DFT results

Crystal	Symmetry	Case	Functional	Remark	Calculated band gap [eV]	experiment
ThPt2Ge2	P4/nmm	+2% biaxial strain in the (001) plane	DFT (r2SCAN)	-	0.00	-
ordered InSe0.5S0.5	-	nanosheet	PBE+D3	-	1.63	-
TaHf5N6	Amm2, No. 38	+0.8% (001) biaxial strain	DFT (PBE)	-	0.00	-
double perovskite Ba2YBiO6	Fm-3m	on the lattice of Ba2YNbO6	DFT-LDA	-	2.50	-
ordered Hf0.75Zr0.25O2	Amm2, No. 38	-	HSE06@PBE	-	6.38	-
CoTa	P-6m2, No. 187	-	DFT (PBE)	-	0.00	-
ScMgKN2	P-4m2, No. 115	ε_[001] = +0.8%, uniaxial	GW (G₀W₀@PBE)	-	2.57	-
SiGe	P-6m2	-	HSE06@PBE	-	1.02	Si0.5Ge0.5 (alloy, amorphous): optical gap = 1.45 eV (film, hydrogenated a-Si,Ge:H, about 50 at.% Ge, glow discharge, Tauc plot)
NbMnI6	P-31m, No. 162	-	DFT (PBE)	-	0.00	-
ordered In0.25Sc0.75N	Pmm2, No. 25	+1% (001) biaxial strain	GLLB-SC	-	2.61	-
SnWO5	Pmn21	-	PBE0@PBE	-	3.19	-
TaS2	P63/mmc	on the lattice of TaSe2	DFT-LDA	-	0.00	-
Sn3Se2Te	Immm, No. 71	-	hybrid DFT (HSE06)	doubtful: the step to a band edge, which was taken from another method's bands, may not hold here	0.00	-
HfSn2Mg2O8	C2/m, No. 12	-	TPSS	-	2.36	-
Sc3Ga5BAl3N12	P31m, No. 157	-2% (10-10) biaxial strain	PBE0	-	4.21	-
NbSn2InO6	P4/mmm, No. 123	-	HSE06@PBE	-	2.71	-